a regular In-O bond near the interface of amorphous Al2O3 on amorphous In3GaZn2O8, 3.3 Å into the amorphous In3GaZn2O8 from interface 2, total charge 0, reaction: In-O + H2O → In-OH + H-O
functional: HISS
remark: one path at one site in one model; an end point may not be fully relaxed; not checked against measurements
initial-state energy relative to the isolated neutral site and gas-phase H₂O: 0.57 eV
apparent reaction barrier measured from the isolated neutral site and gaseous H₂O: 1.01 eV
final-state energy relative to the isolated neutral site and gas-phase H₂O: 0.09 eV

intact Zn–O bond near the amorphous Al₂O₃/amorphous InGa₃Zn₂O₈ interface, 1.6 Å into the amorphous InGa3Zn2O8 from interface 1, total charge 0, reaction: Zn-O + H2O → Zn-OH + H-O
functional: DFT (r2SCAN)
remark: one path at one site in one model; the bonds that change differ from those named; not checked against measurements
initial-state energy relative to the isolated neutral site and gas-phase H₂O: -0.56 eV
apparent reaction barrier measured from the isolated neutral site and gaseous H₂O: 0.24 eV
final-state energy relative to the isolated neutral site and gas-phase H₂O: -0.26 eV

intact Hf–O bond near the amorphous HfO₂/amorphous In₂O₃ interface, 2.0 Å into the amorphous HfO2 from interface 1, total charge 0, reaction: Hf-O + H2O → Hf-OH + H-O
functional: HISS
remark: one path at one site in one model; the bonds that change differ from those named; may include a change elsewhere in the stack; not checked against measurements
initial-state energy relative to the isolated neutral site and gas-phase H₂O: -0.14 eV
apparent reaction barrier measured from the isolated neutral site and gaseous H₂O: 1.39 eV
final-state energy relative to the isolated neutral site and gas-phase H₂O: -0.09 eV

a regular In-O bond near the interface of amorphous SiO2 on amorphous InGaZnO4 (model 2), 0.2 Å into the amorphous SiO2 from interface 2, total charge 0, reaction: In-O + H2O → In-OH + H-O
functional: r2SCAN+rVV10
remark: one path at one site in one model; the bonds that change differ from those named; the reactants have a lower arrangement; not checked against measurements
initial-state energy relative to the isolated neutral site and gas-phase H₂O: -0.15 eV

regular Si-O bond near the interface of SiO2 on Si0.75Ge0.25(001) strained to Si, 0.6 Å into the Si0.75Ge0.25 from interface 1, total charge 0, reaction: Si-O + H2O → Si-OH + H-O
functional: HISS
remark: one path at one site in one model; not checked against measurements
initial-state energy relative to the isolated neutral site and gas-phase H₂O: 0.13 eV
apparent reaction barrier measured from the isolated neutral site and gaseous H₂O: 1.84 eV

a regular Si-Si bond near the interface of SiO2 on Si(001) (model 2), 1.9 Å into the Si from interface 1, total charge 0, reaction: Si-Si + H2O → Si-OH + H-Si
functional: hybrid DFT (HSE06)
remark: one path at one site in one model; not checked against measurements
initial-state energy relative to the isolated neutral site and gas-phase H₂O: 0.06 eV
apparent reaction barrier measured from the isolated neutral site and gaseous H₂O: 1.85 eV
final-state energy relative to the isolated neutral site and gas-phase H₂O: -0.39 eV

regular Si-N bond near the interface of nitrided SiO2 on 4H-SiC(11-20), 0.8 Å into the 4H-SiC from interface 1, total charge 0, reaction: among the atoms of Si-N + H2O, a step that breaks Si-O and O-H and forms Si-O, Si-O and N-H
functional: DFT (r2SCAN)
remark: one path at one site in one model; not checked against measurements
initial-state energy relative to the isolated neutral site and gas-phase H₂O: 0.01 eV
final-state energy relative to the isolated neutral site and gas-phase H₂O: 0.60 eV